Calculated properties

In2Ga2STe5 (Cm, No. 8), +4.5% biaxial strain in the (100) plane by HSE06 -> longest distance from S to its first shell of neighbours 2.619 Å, strain normal to the (100) plane -1.113 %
MgBeZn4S6 (Cm, No. 8), +2% uniaxial strain along [100] by HSE06 -> longest distance from S to its first shell of neighbours 2.446 Å, mean transverse strain -0.574 %
TiSn3S6Se2 (C2), at 0.5 GPa by r2SCAN -> longest distance from S to its first shell of neighbours 2.616 Å, change in volume -1.140 %
Sn4S2OSe3Te2 (Pm, No. 6) by r²SCAN+rVV10 -> longest distance from S to its first shell of neighbours 2.625 Å
In2GaS (Cmcm, No. 63), -1% biaxial strain in the (010) plane by r2SCAN -> longest distance from S to its first shell of neighbours 2.877 Å, strain normal to the (010) plane 0.500 %
C18H14O2S2 (P-1), at 4 GPa by r²SCAN+D3(BJ) -> longest distance from S to its first shell of neighbours 1.726 Å, change in volume -15.98 %
PdS6Br2 (P-1, No. 2), +1% uniaxial strain along [001] by r²SCAN+rVV10 -> longest distance from S to its first shell of neighbours 2.296 Å, mean transverse strain -0.371 %
C13H6S12 (P-1) by HSE06+D3 -> longest distance from S to its first shell of neighbours 1.827 Å